| Formula | Space group | Case | Theory | Remark | m_e* [m_e] |
|---|---|---|---|---|---|
| SSe3Sn4 | Pm, No. 6 | - | PBE | - | 0.16 |
| Ge3O9Sn2Zr | Cmmm, No. 65 | - | r2SCAN | - | 0.69 |
| CdHgS4Zn2 | Cm, No. 8 | - | AM05 | - | 0.12 |
| nitratine (sodium nitrate) | - | - | r2SCAN | - | 2.60 |
| Li3TaO4 | Pmn21 | +0.5% uniaxial strain along [001] | r2SCAN | - | 0.69 |
| CdZnSeTe | P3m1 | - | PBEsol | - | 0.06 |
| Ga2InO6Sc | R3, No. 146 | -1.2% uniaxial strain along [1-100] | PBEsol | - | 0.30 |
| Ge2N4Sn | Imma, No. 74 | -2% biaxial strain in the (001) plane | PBE | - | 0.18 |
| KLaTi2O6 | Amm2 | - | PBE | - | 1.01 |
| N2STh2 | I4/mmm, No. 139 | - | LDA | doubtful | 0.40 |
| BaCaF4 | P4/mmm, No. 123 | +2% biaxial strain in the (001) plane | PBE | - | 0.59 |
| O8Si3Sn | P1, No. 1 | - | PBEsol | - | 0.86 |
| Cl5K3Rb2 | C2/m, No. 12 | -1.2% biaxial strain in the (010) plane | WC | - | 0.38 |
| BAs (boron arsenide) | F-43m, No. 216 | on the lattice of BP | WC | - | 0.28 |
| Ca2P2Pb | P-4m2, No. 115 | - | RPBE | doubtful: the gap is so narrow that the bands may be inverted | 0.50 |
| BiCl6CuRb2 | Fm-3m, No. 225 | - | PBEsol | - | 0.38 |
| CdMnS2 | P-3m1, No. 164 | - | r2SCAN | not the ground state | 0.71 |
| W2Mo2Te5SSe2 | Cm | +2.4% biaxial strain in the (100) plane | r2SCAN+rVV10 | - | 0.74 |
| LuRbS2 | R-3m, No. 166 | - | r2SCAN | - | 0.51 |
| MgGeO3 | C2/m | +3% biaxial strain in the (001) plane | GLLB-SC | - | 0.38 |
| calcite-type GaBO3 | R-3c | +3% biaxial strain in the (10-10) plane, other dimensions held | PBEsol | - | 0.51 |
| GaInO3 | R-3, No. 148 | - | LDA | - | 0.16 |
| AlIn2N3 | P-3m1, No. 164 | - | LDA | - | 0.13 |
| ScN (scandium nitride) | P6_3/mmc, No. 194 | +0.75% biaxial strain in the (0001) plane | optB88-vdW | - | 0.37 |